rhombohedral GaAlPSb in R3m, #160
functional: PET-OMAD-S (machine-learned potential)
ΔE$_f$: -0.19 eV/atom

Bi$_2$GaSbTe$_6$, sheet
functional: PBE
ionisation energy: 5.12 eV

orthorhombic Sc$_4$Mn$_2$In$_5$ in Ibam, #72
functional: PBE
cell volume per atom: 21.6 Å³/atom

NbSe$_2$, sheet
functional: LDA
frequency of the lowest Γ-point optical mode (negative values denote imaginary frequencies): 130.3 cm⁻¹